formula; space group; case; functional; remark; theoretical gap between the highest occupied and lowest unoccupied levels [eV]
HfTiFe2Ir2Ga2; P-4m2, No. 115; Sn atom occupying a Ga lattice site (Sn_Ga) (site 1 of 2), 1/8 substitution; SCAN+rVV10; doubtful: the moment doesn't fit the electron count, so bands are partly filled on this k-mesh; 0.000
MoOCl4; I4, No. 79; N atom occupying an O lattice site (N_O), 1/4 substitution; rVV10; doubtful: the cell's symmetry or starting geometry may have kept it from a lower structure; 0.000
Pb3SnSe4; Pmn2_1, No. 31; Ge atom occupying a Pb lattice site (Ge_Pb) (site 1 of 2), 1/12 substitution; r2SCAN+rVV10+SOC; -; 0.028
SnBiSbTe4; -; neutral Sn antisite on the Sb site (Sn_Sb) in a sheet, calculated in a cell of 28 atoms; HISS; doubtful: the k-mesh, or the interpolation on it, may be too coarse; 0.034